First-principles data

## Na2Tl2B10O17 [C2/c]
r2SCAN shifted to the HSE06 gap results
refractive index n at 36° from [100] (λ = 589 nm): 1.62
refractive index n along [010] at λ = 589 nm: 1.67
n at 589 nm along the indicatrix axis 21° from the crystallographic c axis: 1.68

## C16H10ClCuN5O [P-1]
r2SCAN+rVV10 shifted to the HSE06 gap results
refractive index n at 32° from [100] (λ = 589 nm): 1.66
n at 589 nm along the indicatrix axis 34° from the crystallographic c axis: 2.25
n(589 nm) at 41° from the b axis: 2.59

## AgVP2O7 [P21/c]
r2SCAN+U shifted to the HSE06 gap results
refractive index n at 24° from [100] (λ = 589 nm): 1.77
refractive index n along [010] at λ = 589 nm: 1.80
n at 589 nm along the indicatrix axis 46° from the crystallographic c axis: 1.81

## PaVO5 [C2/c]
r2SCAN shifted to the HSE06 gap results
refractive index n along [010] at λ = 589 nm: 2.01
index of refraction for 589 nm light polarized perpendicular to the bc-plane: 2.08
refractive index along the c axis at 589 nm: 2.10

## CsMgPdF6 [Imma]
r2SCAN shifted to the HSE06 gap results
refractive index na at 589 nm: 1.62
refractive index n along [010] at λ = 589 nm: 1.93
refractive index along the c axis at 589 nm: 1.60

## Sr2P6O17 [P21]
r2SCAN shifted to the HSE06 gap results
refractive index n along [010] at λ = 589 nm: 1.59
n at 589 nm along the indicatrix axis 31° from the crystallographic c axis: 1.60
refractive index n at 47° from [100] (λ = 589 nm): 1.60

## Ca2MnO4 [I41/acd]
r2SCAN+U shifted to the HSE06 gap results
refractive index at 589 nm (E ⊥ c): 2.34
refractive index along the c axis at 589 nm: 2.31

## Mn2O3Br [Pnma]
r2SCAN+U shifted to the HSE06 gap results
refractive index na at 589 nm: 2.90
refractive index n along [010] at λ = 589 nm: 2.69
refractive index along the c axis at 589 nm: 2.94

## Fr3NaCl4 [Amm2]
r2SCAN+rVV10 shifted to the HSE06 gap results
refractive index na at 589 nm: 1.65
refractive index n along [010] at λ = 589 nm: 1.65
refractive index along the c axis at 589 nm: 1.66

## KLi2I3 [P-4m2]
r2SCAN+rVV10 shifted to the HSE06 gap results
refractive index at 589 nm (E ⊥ c): 1.86
refractive index along the c axis at 589 nm: 1.87

## Ca5Bi3F [I4/mcm]
r2SCAN+rVV10 shifted to the HSE06 gap results
refractive index at 589 nm (E ⊥ c): 4.03
refractive index along the c axis at 589 nm: 3.97

## C15H11NO4S [P-1]
r2SCAN+rVV10 shifted to the HSE06 gap results
n at 589 nm along the indicatrix axis 60° from the crystallographic c axis: 1.57
n(589 nm) at 20° from the b axis: 2.08
refractive index n at 25° from [100] (λ = 589 nm): 2.24